DFT results

When NaLiCuF6 (space group P312) is calculated with r²SCAN+D3(BJ)-ATM, the density of states within about 0.2 eV of the Fermi level is 0.586 states/eV per atom, the spin polarisation near the Fermi level is 100 % and the largest spin moment on one atom is 0.639 μB.